With ωB97M-V//ωB97X-D3(BJ), we obtain for the gas-phase dissociative ionization e⁻ + Ti(tBu)(OMe)3 → Ti(OMe)3 + tBu⁺ + 2 e⁻ (remark: not checked against measurements) a thermochemical threshold at 0 K of 8.58 eV.